Computed values

We ran HSE on the titanium–hydrogen complex (Ti_{Hf}–H_{i}) in monoclinic hafnium dioxide in P21/c (total magnetic moment 1 μB for q = 0 and 0 μB for q = -1, metastable configuration at q = 0) (remark: one charge is never the lowest (negative U)) and found that its transition level above valence band (0/-1) is 4.36 eV and its transition level below conduction band (0/-1) is 1.36 eV.